Computed values

reaction Rh(hfac)(CO)2* → Rh(CO)2* + hfac* on Rh(211) precovered with 4.5 Si per nm², 1.78 nm² cell, hfac: hexafluoroacetylacetonate; harmonic transition-state theory on rev-vdW-DF2 (remark: this method missed its lab check on clean surfaces' barriers; DFT didn't follow the whole path; may be too fast, as any rise to the separated fragments isn't counted); log10 k_fwd (s⁻¹) at 200 °C 8.1; log10 k_fwd (s⁻¹) at 300 °C 8.9; log10 k_fwd (s⁻¹) at 400 °C 9.5; log10 of the reactive sticking probability at 300 °C 0.0
reaction MoO2F2* + B* → MoO2F* + BF* on Mo(110) precovered with 23.2 B per nm², 1.12 nm² cell; harmonic transition-state theory on rev-vdW-DF2 (remark: this method missed its lab check on clean surfaces' barriers; may be too fast, as any rise to the separated fragments isn't counted); 200 °C forward rate constant per site at unit coverages, log10(k/s⁻¹) 0.5; 300 °C forward rate constant per site at unit coverages, log10(k/s⁻¹) 2.6; 400 °C forward rate constant per site at unit coverages, log10(k/s⁻¹) 4.1
reaction Ir(EtCp)(CO)2* + O* → Ir(CO)2* + cyclo[C(CH2CH3)(O)CHCHCHCH]* on Ir(111); harmonic transition-state theory on rev-vdW-DF2 (remark: this method missed its lab check on barriers; an adsorbate's ring lies on the surface, and has nearly left its metal; the saddle is only one stage's, and another may be higher; a lower path, on which other bonds change too, may exist; a much lower path may exist; DFT didn't follow the whole path); 200 °C forward rate constant per site at unit coverages, log10(k/s⁻¹) -2.6; 300 °C forward rate constant per site at unit coverages, log10(k/s⁻¹) 0.2; 400 °C forward rate constant per site at unit coverages, log10(k/s⁻¹) 2.1
reaction Al(Cp)* → Al* + (Cp)* on Al/Cu-terminated θ-CuAl2(101); harmonic transition-state theory on RPBE//rev-vdW-DF2; log10 k_fwd (s⁻¹) at 200 °C 5.0; log10 k_fwd (s⁻¹) at 300 °C 6.2; log10 k_fwd (s⁻¹) at 400 °C 7.1; log₁₀(k_−1/s⁻¹), reverse step, per site with θ = 1 for each reacting adsorbate, T = 300 °C 11.2; log10 of the reactive sticking probability at 300 °C -0.5
Al(C2H5)* + H* → C2H6* + Al* on NiAl(100) (Al termination); harmonic transition-state theory on rev-vdW-DF2 (remark: this method missed its lab check on barriers); 200 °C forward rate constant per site at unit coverages, log10(k/s⁻¹) -5.8; 300 °C forward rate constant per site at unit coverages, log10(k/s⁻¹) -2.6; 400 °C forward rate constant per site at unit coverages, log10(k/s⁻¹) -0.3; log₁₀(k_−1/s⁻¹), reverse step, per site with θ = 1 for each reacting adsorbate, T = 300 °C 0.0
H2O* → OH* + H* on Ru(0001) precovered with 1.3 dmpd nm⁻², 1.59 nm² cell, dmpd: 2,4-dimethylpentadienyl; harmonic transition-state theory on r²SCAN+rVV10//rev-vdW-DF2 (remark: the same calculation in rev-vdW-DF2 missed its lab check on clean surfaces' barriers); log10 k_fwd (s⁻¹) at 200 °C 7.0; log10 k_fwd (s⁻¹) at 300 °C 7.9; log10 k_fwd (s⁻¹) at 400 °C 8.6; log₁₀(k_−1/s⁻¹), reverse step, per site with θ = 1 for each reacting adsorbate, T = 300 °C 3.5
SiCl3I(a) → SiCl2I(a) + Cl(a) on CoSi2(110)-Co/Si; harmonic transition-state theory on RPBE//rev-vdW-DF2 (remark: a lower path, on which other bonds change too, may exist; the reactant is unbound in this method, so this means little); log10 k_fwd (s⁻¹) at 200 °C 1.7; log10 k_fwd (s⁻¹) at 300 °C 3.7; log10 k_fwd (s⁻¹) at 400 °C 5.2
Al(CH3)3* → Al(CH3)2* + CH3* on the (110) face of CoAl, Al/Co-terminated, with 6.6 Cl nm⁻² preadsorbed, 0.91 nm² cell; harmonic transition-state theory on optB88-vdW//rev-vdW-DF2 (remark: the same calculation in rev-vdW-DF2 missed its lab check on clean surfaces' barriers; the saddle has no imaginary mode on a rigid slab; the layer rearranges into a higher form than its reference, and a lower one may exist; DFT didn't follow the whole path); log10 k_fwd (s⁻¹) at 200 °C 5.5; log10 k_fwd (s⁻¹) at 300 °C 6.4; log10 k_fwd (s⁻¹) at 400 °C 7.0; log₁₀(k_−1/s⁻¹), reverse step, per site with θ = 1 for each reacting adsorbate, T = 300 °C 4.0
the reaction WO2Cl2* → WO2Cl* + Cl* on Si-terminated tetragonal WSi2(112) precovered with 4.0 N(CH3)2 per nm², 1.24 nm² cell; harmonic transition-state theory on optB88-vdW//rev-vdW-DF2 (remark: the same calculation in rev-vdW-DF2 missed its lab check on clean surfaces' barriers; the surface itself rearranges; the layer rearranges into a higher form than its reference, and a lower one may exist; the saddle has no imaginary mode on a rigid slab; may be too fast, as any rise to the separated fragments isn't counted); log10 k_fwd (s⁻¹) at 200 °C 4.1; log10 k_fwd (s⁻¹) at 300 °C 5.6; log10 k_fwd (s⁻¹) at 400 °C 6.6
the reaction SiClOCH(CH3)2* → SiOCH(CH3)2* + Cl* on Si/Ti-terminated C54-TiSi2(131) (axes a < b < c); harmonic transition-state theory on RPBE//rev-vdW-DF2 (remark: no saddle, and the path may rise further); log10 k_fwd (s⁻¹) at 200 °C 12.3; log10 k_fwd (s⁻¹) at 300 °C 12.4; log10 k_fwd (s⁻¹) at 400 °C 12.4; log₁₀(k_−1/s⁻¹), reverse step, per site with θ = 1 for each reacting adsorbate, T = 300 °C 7.0
cyclo[CH2CH2CH2CHCH]* + * → cyclo[CH2CH2CHCHCH]* + H* over Pt(111); harmonic transition-state theory on r²SCAN+rVV10//rev-vdW-DF2 (remark: the same calculation in rev-vdW-DF2 missed its lab check on barriers); log10 k_fwd (s⁻¹) at 200 °C 7.0; log10 k_fwd (s⁻¹) at 300 °C 8.1; log10 k_fwd (s⁻¹) at 400 °C 8.9; log₁₀(k_−1/s⁻¹), reverse step, per site with θ = 1 for each reacting adsorbate, T = 300 °C 4.3; log10 of the reactive sticking probability at 300 °C 0.0
dissociation of adsorbed CH2OH into adsorbed CHOH and H on Mo/Si-terminated tetragonal MoSi2(110); harmonic transition-state theory on r²SCAN+rVV10//rev-vdW-DF2 (remark: the same calculation in rev-vdW-DF2 missed its lab check on barriers); log10 k_fwd (s⁻¹) at 200 °C 6.6; log10 k_fwd (s⁻¹) at 300 °C 7.9; log10 k_fwd (s⁻¹) at 400 °C 8.8; log₁₀(k_−1/s⁻¹), reverse step, per site with θ = 1 for each reacting adsorbate, T = 300 °C 7.6
dissociation of adsorbed TaI5 into TaI4* and I* on Al-terminated Al3Ta(110) bearing 3.6 CH3CH(CH2)CH3 per nm², 1.4 nm² cell; harmonic transition-state theory on rev-vdW-DF2 (remark: this method missed its lab check on clean surfaces' barriers; the layer rearranges into a higher form than its reference, and a lower one may exist; may be too fast, as any rise to the separated fragments isn't counted); log10 k_fwd (s⁻¹) at 200 °C 12.2; log10 k_fwd (s⁻¹) at 300 °C 12.3; log10 k_fwd (s⁻¹) at 400 °C 12.4
surface reaction Si2H6(ads) → SiH3SiH2(ads) + H(ads) on Co/Si-terminated CoSi(100) initially covered with 8.5 Cl adatoms per nm², 1.17 nm² cell; harmonic transition-state theory on rev-vdW-DF2 (remark: this method missed its lab check on clean surfaces' barriers; the surface itself rearranges; it may split as it lands; the layer rearranges into a higher form than its reference, and a lower one may exist); log10 k_fwd (s⁻¹) at 200 °C -0.5; log10 k_fwd (s⁻¹) at 300 °C 1.5; log10 k_fwd (s⁻¹) at 400 °C 2.9
reaction Ni(CH3N(CH3)CH2C(CH3)O)(dmap)* → Ni(dmap)* + CH3N(CH3)CH2C(CH3)O* on Ni(111), dmap: 1-dimethylamino-2-propoxide; harmonic transition-state theory on rev-vdW-DF2 (remark: this method missed its lab check on barriers; no saddle was found on the path); log10 k_fwd (s⁻¹) at 200 °C 7.5; log10 k_fwd (s⁻¹) at 300 °C 8.7; log10 k_fwd (s⁻¹) at 400 °C 9.6
reaction AlH3(N(CH3)3)* → AlH3* + N(CH3)3* on Al-terminated Al3Ti(110) precovered with 17.1 Al per nm², 1.4 nm² cell; harmonic transition-state theory on rev-vdW-DF2 (remark: this method missed its lab check on clean surfaces' barriers; may be too fast, as any rise to the separated fragments isn't counted); log10 k_fwd (s⁻¹) at 200 °C 5.5; log10 k_fwd (s⁻¹) at 300 °C 6.9; log10 k_fwd (s⁻¹) at 400 °C 7.9; log10 of the reactive sticking probability at 300 °C -3.2